DFT results

With one-shot HSE06 on r2SCAN+rVV10 orbitals and geometries, we obtain for a free-standing (010) slab of polar orthorhombic (Pca21) ZrO2 with 6 cation layers (polar axis c, 2×1 cell, bare, doped with 1 Si for Zr per 54 Å² cell, dopants in the middle layers) (remark: not checked against measurements) a Si dopant formation energy with α-cristobalite as the source and m-ZrO2 as the sink of 1.042 eV per Si.

Calculations on W on Ga's site in β-Ga2O3 in C2/m (charge 0, spin 3/2, on the Ga site with 6 O at a mean 2.00 Å, about Cs symmetry, nucleus: W with 6 O at 2.07 to 2.14 Å, part of the defect and with the most spin) with PBEsol on HSE06 geometries yield a spin density integrated over the atom's Voronoi cell of 1.975 electrons.

With PBEsol on HSE06 geometries, we obtain for Ga on Al's site next to S on N's site in wurtzite AlN in P63mc (charge 0, spin 1/2, about Cs symmetry, nucleus: N with 4 Al at 1.86 to 1.90 Å, 3.21 Å from the atom with the most spin) a ¹⁴N Fermi contact hyperfine constant of 22.4 MHz, a dipolar hyperfine coupling T of ¹⁴N (A∥ = A_iso + 2T) of 1.29 MHz, an e²Qq/h (¹⁴N) of -0.08 MHz and a spin density integrated over the atom's Voronoi cell of 0.040 electrons.

With PBEsol ΔSCF on HSE06 geometries, we obtain for an Al atom (bonded to 5 O at 1.74 to 2.03 Å; 3.8 Å from the defect's centre; 1.4 Å into the amorphous Al2O3 from the interface) at an O vacancy with 2 N in place of 2 O beside it (charge +4; 0.9 Å into the amorphous Al2O3 from the interface) in a stack of amorphous Al2O3 on bixbyite In2O3(001) (remark: atoms' shifts narrowly missed their lab check; one small model of the interface; includes a wider rearrangement of the stack; atoms move off their sites; the frozen core made Al's shifts 12% off in test molecules) a change in the same atom's Al 2p binding energy on introducing the defect of 1.17 eV, an initial-state contribution to the Al 2p core-level shift relative to the same atom without the defect of 1.22 eV and an Al 2p chemical shift due to final-state effects, relative to the same atom in the defect-free system of -0.05 eV.